clean (10-10)-oriented AlN surface, surface Al atom (bonded to 3 N, and to C of the adsorbate; level with the adsorbate-free surface's top heavy atom; one of 2 alike) beside adsorbed HfCp(NMe2)3 (with a ligand detached from its metal), coverage 0.59 × 10¹⁴ cm⁻² by PBEsol ΔSCF on r2SCAN+rVV10 geometries (remark: its lab check passed, but had no case like this; partly dissociated, with a bond stretched by over 18%; at best metastable, as a reacted form is lower) => binding energy offset of the aluminum 2p3/2 photoemission peak from the substrate's own peak 0.15 eV
bare amorphous Al2O3, Al atom (bonded to 3 C, and to O of the surface) of intact adsorbed AlMe3, coverage 0.90 per nm² by r2SCAN ΔSCF on r2SCAN+rVV10 geometries (remark: its lab check passed, but had no case like this; one small patch, and a learned potential made the glass; at best metastable, as a reacted form is lower) => binding energy offset of the aluminum 2p3/2 photoemission peak from the substrate's own peak -1.00 eV, Al 2p3/2 initial-state shift vs. the substrate line -1.16 eV, final-state contribution to the Al 2p3/2 core-level shift relative to the substrate peak 0.16 eV
clean (0001) surface of β-Si₃N₄, Al atom (bonded to O and 2 C, and to N of the surface) of intact adsorbed AlMe2(OiPr), coverage 0.67 × 10¹⁴ cm⁻² by r2SCAN ΔSCF on r2SCAN+rVV10 geometries (remark: not checked against measurements; the surface is metastable, as it has a lower form; at best metastable, as a reacted form is lower) => Al 2p3/2 core-electron binding energy shift (ΔCEBE) from Al attached to O and 2 C in gaseous (CH3)2AlOCH(CH3)2 1.42 eV, initial-state part of the Al 2p3/2 shift (relative to Al bonded to O and 2 C in gaseous AlMe2(OiPr)) 2.79 eV, final-state (screening) contribution to the Al 2p3/2 core-level binding-energy shift relative to Al bonded to O and 2 C in gaseous AlMe2(OiPr) -1.37 eV